Simulation summary

| Formula | Symmetry | Case | measured | Theory | Result |
|---|---|---|---|---|---|
| lithium stannate | C2/m, No. 12 | - | Li2SnO3 (β, C2/c): density = 4.98 g/cm³ (single crystal, X-ray density, X-ray diffraction) | r2SCAN+rVV10 | mass per unit volume 5.09 g/cm³; E_hull (compound itself excluded from the hull) 5 meV per atom; cohesive energy Ec 4.65 eV atom⁻¹ |
| P₂Si₃Zn | I-4m2, No. 119 | - | - | HSE06 hybrid DFT | theoretical band gap 0.68 eV |
| GdAu₃O₆ (gadolinium gold oxide) | R-3, No. 148 | - | - | HSE06 hybrid DFT | theoretical minimum vertical gap between the valence and conduction bands 2.94 eV; theoretical Eg (with SOC) 2.80 eV |
| CdIn | P4/nmm | (001) surface | - | r2SCAN+rVV10 | work function φ 4.28 eV |